Simulation summary

According to DFT (PBEsol), Ti2W5 (C2/m, no. 12) (-1.6% [010] uniaxial strain) has a volume per atom of 16 Å³ per atom.